Simulation summary

When the elementary step N2H4* ⟶ NH2NH* + H* on a Ru(0001) surface precovered with hexafluoroacetylacetonate at 1.3 nm⁻² (1.59 nm² cell, hfac: hexafluoroacetylacetonate) is calculated with harmonic transition-state theory on optB88-vdW//rev-vdW-DF2 (remark: the same calculation in rev-vdW-DF2 missed its lab check on clean surfaces' barriers; any barrier to entering the layer is left out), the log10(sr) at 300 °C, with sr the reactive sticking coefficient without blocking by the layer is 0.0.
We ran r²SCAN on Ba on Sr's site in cubic SrTiO3 (Pm-3m) (remark: this charge state isn't settled) and found that its Q_Bader(Ba), q = +2 is 1.57 e.